monoclinic calcium hafnium titanium oxide (Ca2HfTiO6) in P21/c, monoclinic, conduction electrons | HSE06+SOC | thermopower S with 1e+18 carriers/cm³ at 900 K: -784 μV/K | thermopower S with 1e+19 carriers/cm³ at 900 K: -585 μV/K | thermopower S with 1e+20 carriers/cm³ at 900 K: -389 μV/K | thermopower S with 1e+21 carriers/cm³ at 900 K: -200 μV/K
AgCu2TaSe4 in P-42m | r2SCAN+rVV10 | u_rms of Se along c at 298 K: 0.118 angstrom | root mean square atomic displacement (Se, ⊥ c, 298 K): 0.111 angstrom
tetragonal MgHgSi2As4 in I-4, tetragonal | r2SCAN meta-GGA | max. thickness-shear k²: 0.4 % | max. e31,f (clamped film): 0.20 C/m2 | energy harvesting figure of merit in the optimum orientation: 0.3 GPa
triclinic LiH2C5O4 in P-1, triclinic, conduction electrons | HSE06+SOC (remark: The electrons are so heavy that they may hop rather than move in bands, which the calculation assumes) | thermopower S with 1e+18 carriers/cm³ at 900 K: -762 μV/K | thermopower S with 1e+19 carriers/cm³ at 900 K: -563 μV/K | thermopower S with 1e+20 carriers/cm³ at 900 K: -364 μV/K | thermopower S with 1e+21 carriers/cm³ at 900 K: -156 μV/K